DFT results

1. Ti substituting for Ir at the Σ5 (310)[001] symmetric tilt grain boundary in CsCl-type IrAl, substituting on the most compressed Ir site, one solute atom per 0.85 nm²: DFT-r2SCAN (remark: not checked against measurements) energy change on moving the solute from a substitutional site in bulk IrAl to the segregation site 0.10 eV